DFT results

Crystal, Case, Method, Remark, Overall reaction energy per removed atom [eV]
AlF₃ in amorphous form, "reaction Al* + 3 F* + 3 SiH4(g) → Al vacancy + AlH3(g) + 3 SiH3F(g) at a top Al atom (originally bonded to 5 F), 1.39 nm² cell", ωB97M-V//r²SCAN+rVV10, r2SCAN+rVV10 missed its lab check on which materials etch; one site of one small amorphous model, 5.94
HfF4(100) with one added HfF4 unit, "reaction Hf* + 4 F* + H2(g) → HfHF3(g) + HF(g) at the added Hf atom (originally bonded to 6 F), 1.52 nm² cell", ωB97M-V//r²SCAN+rVV10, r2SCAN+rVV10 missed its lab check on which materials etch, 4.16
amorphous HfO2 with 6.7 F per nm², "reaction Hf* + 4 F* + 2 Al(CH3)3(g) → Hf vacancy + HfF2(CH3)2(g) + 2 AlF(CH3)2(g) at a top Hf atom (originally bonded to 5 F and 1 O), 1.19 nm² cell", r²SCAN+rVV10, "this method missed its lab check on which materials etch; one patch of a glass that a learned potential made; the surface is metastable, as it has a lower form", 4.68
(100)-oriented β-ZrF₄ surface, "reaction Zr* + 4 F* + 3 HCOOH(g) → Zr vacancy + ZrF(HCOO)3(g) + 3 HF(g) at a top Zr atom (originally bonded to 6 F), 1.54 nm² cell", ωB97M-V//r²SCAN+rVV10, r2SCAN+rVV10 missed its lab check on which materials etch, 3.95
F-terminated α-Al₂O₃(0001) (10.2 F/nm²), "reaction Al* + 3 F* + 2 SiH4(g) → Al vacancy + AlH2F(g) + 2 SiH3F(g) at a top Al atom (originally bonded to 3 F and 3 O), in a rebuilt form of the surface, 1.37 nm² cell", ωB97M-V//r²SCAN+rVV10, "r2SCAN+rVV10 missed its lab check on which materials etch; the starting site has a lower form; the surface has many rebuilt forms, and lower ones may exist", 5.63
fluorine-passivated wurtzite ZnO(101̄0) with 11.9 fluorine atoms per nm², "reaction Zn* + 2 F* + SiCl4(g) → Zn vacancy + ZnFCl(g) + SiFCl3(g) at a top Zn atom (originally bonded to 4 F and 1 O), 1.34 nm² cell", HSE06-D3(BJ)//r²SCAN+rVV10, "r2SCAN+rVV10 missed its lab check on which materials etch; the surface is metastable, as it has a lower form", 1.43